Eu2Mg(BO3)2 (space group C2/m) by DFT-r2SCAN => principal EFG component Vzz at the Eu site 11.7 ×10²¹ V/m², electric field gradient asymmetry η at the europium nucleus 0.04, Eu quadrupolar coupling magnitude 256 MHz, highest zero-field quadrupole resonance frequency of the Eu nuclei 76.9 MHz, principal EFG component Vzz at the Mg site 0.96 ×10²¹ V/m², electric field gradient asymmetry η at the magnesium nucleus 0.70
ZnVSF5 (space group #2) by r²SCAN+U => principal EFG component Vzz at the Zn site 4.07 ×10²¹ V/m², electric field gradient asymmetry η at the zinc nucleus 0.16, Zn quadrupolar coupling magnitude 12.0 MHz, highest zero-field quadrupole resonance frequency of the Zn nuclei 3.58 MHz, principal EFG component Vzz at the S site 17.2 ×10²¹ V/m², electric field gradient asymmetry η at the sulfur nucleus 0.80
CuAuIn2S4 (space group #42) by DFT-r2SCAN => principal EFG component Vzz at the Cu site 4.50 ×10²¹ V/m², electric field gradient asymmetry η at the copper nucleus 0.49, Cu quadrupolar coupling magnitude 23.9 MHz, highest zero-field quadrupole resonance frequency of the Cu nuclei 12.4 MHz, principal EFG component Vzz at the In site -5.51 ×10²¹ V/m², electric field gradient asymmetry η at the indium nucleus 0.76
Zr3IrCu2 (space group #65) by DFT-r2SCAN => principal EFG component Vzz at the Cu site -0.30 ×10²¹ V/m², electric field gradient asymmetry η at the copper nucleus 0.79, Cu quadrupolar coupling magnitude 1.58 MHz, highest zero-field quadrupole resonance frequency of the Cu nuclei 0.869 MHz
RaCuOsO5 (space group #15) by r²SCAN+U => principal EFG component Vzz at the Ra site 26.6 ×10²¹ V/m², electric field gradient asymmetry η at the radium nucleus 0.61, principal EFG component Vzz at the Cu site -1.99 ×10²¹ V/m², electric field gradient asymmetry η at the copper nucleus 0.06, Cu quadrupolar coupling magnitude 10.6 MHz, highest zero-field quadrupole resonance frequency of the Cu nuclei 5.30 MHz
ZrS2 (space group #194) by r²SCAN+rVV10 => principal EFG component Vzz at the Zr site -0.43 ×10²¹ V/m², electric field gradient asymmetry η at the zirconium nucleus 0.00, Zr quadrupolar coupling magnitude 1.83 MHz, highest zero-field quadrupole resonance frequency of the Zr nuclei 0.549 MHz, principal EFG component Vzz at the S site -0.051 ×10²¹ V/m², electric field gradient asymmetry η at the sulfur nucleus 0.00
Cr4OF11 (space group #1) by r²SCAN+U => principal EFG component Vzz at the O site -10.9 ×10²¹ V/m², electric field gradient asymmetry η at the oxygen nucleus 0.98, O quadrupolar coupling magnitude 6.73 MHz, highest zero-field quadrupole resonance frequency of the O nuclei 1.79 MHz
Tl5I4Cl (space group I4) by r²SCAN+rVV10 => principal EFG component Vzz at the I site 2.80 ×10²¹ V/m², electric field gradient asymmetry η at the iodine nucleus 0.81, I quadrupolar coupling magnitude 46.5 MHz, highest zero-field quadrupole resonance frequency of the I nuclei 12.7 MHz, principal EFG component Vzz at the Cl site 0.32 ×10²¹ V/m², electric field gradient asymmetry η at the chlorine nucleus 0.00